Simulation summary

Al₃O₇Ta [P-1] was studied in HSE, where its theoretical energy gap equals 5.11 eV. Within r²SCAN, Ba6Sn5O16 [I4/mmm] is found to have a shear modulus G of 84 GPa and a Young's modulus of 210 GPa. Within r2SCAN+rVV10, zinc blende MnS is found to have a maximum local moment m_max of 4.09 μB, a saturation magnetisation μ_0M_s of 0.00 T and an E(lowest non-FM order) − E(FM) of -210 meV per magnetic atom. In the lab, it shows an ordered moment of 5 μB (β, zinc blende, for Mn). Within r2SCAN+U, La2CoSnO6 [P21/c] is found to have an average volume per atom of 13.1 A^3/atom. Within r²SCAN, F₄RbSc [Cmcm] is found to have a bulk modulus B of 33 GPa. Cs₄Se₃Zn [P2₁/m] was studied in r²SCAN, where its calculated density equals 4.06 g/cm3, its ΔE vs. competing phases equals 7 meV per atom and its cohesive energy (E_coh) equals 2.73 eV atom⁻¹. Cs2GaTaSe4S [C2] was studied in r2SCAN+rVV10, where its theoretical min. direct gap equals 0.54 eV. Within r²SCAN, LuO₄Pu [R-3m] is found to have a calculated density of 10.91 g/cm3, a ΔE vs. competing phases of -26 meV per atom and a cohesive energy (E_coh) of 6.63 eV atom⁻¹.